We ran DFT-PBEsol on CdHgZn3S3Te2 (space group Cm) and found that its excess enthalpy over a mechanical mixture of Cm Cd2Zn3S3Te2 and Cm Hg2Zn3S3Te2 is 1.084 meV atom⁻¹.